compound, space group, system, functional, result
ordered W₀.₇₅Mo₀.₂₅S₂, Imm2, (010) in-plane biaxial strain of +0.75%, PET-OMAD-S+D3(BJ) (machine-learned potential), E(ε) − E(0) 1.820 meV per atom; avg. in-plane stress (+ = tension) 2.320 GPa
TaW₆, I4/mmm, (001) in-plane biaxial strain of +1.5%, GGA-PBE, density of states N(E) averaged over approximately EF ± 0.2 eV 0.362 states/eV per atom; E(ε) − E(0) 11.99 meV per atom; avg. in-plane stress (+ = tension) 7.712 GPa